Calculated properties

Task: estimate the LC-ωPBE result for As3Ga6P2Sb [Cm].
Answer: calculated Eg 5.11 eV

Task: estimate the HSE06 result for HgMg2Zn2SeTe4 [Cm].
Answer: calculated Eg 1.15 eV